NbWSe3Te [P3m1], Sb substituting for Te (site 2 of 2), 1 in 6 / HSE06 (remark: doubtful: it includes the strain energy of another functional's geometry) / substitution energy: 1.43 eV
Mo2VSe5Te [Cm] / BEEF-vdW / net magnetic moment μ: 0.08 μB per atom
Cu2HgGeS2Te2 [Fmm2] / LDA (remark: doubtful: the average over energy may be far from the value at the Fermi level itself, and can even change the other way) / D(E) averaged from about 0.4 eV below to about 0.4 eV above EF: 0.193 states/eV per atom
monoclinic Mn₂Pd₆Ag [#12] / WC (remark: not the ground state) / net magnetic moment μ: 1.05 μB per atom
tetragonal ordered Sr₀.₅Ca₀.₅InAlTe₄ [#89] / HSE06 / ΔHf: -0.92 eV/atom
trigonal In₄N₂PAs [#156], neutral missing nitrogen atom (site 2 of 2), 32-atom cell, from the pure elements / LDA / E_form: 0.90 eV
La6In2CO [Fm-3m], Sc substituting for In, 1 in 8 / HSE06 / D(E) averaged from about 0.4 eV below to about 0.4 eV above EF: 0.514 states/eV per atom
rhombohedral In₆Sn [#148], lead on the tin site, 1 in 5 / HSE06 (remark: doubtful: it includes the strain energy of another functional's geometry) / substitution energy: -0.03 eV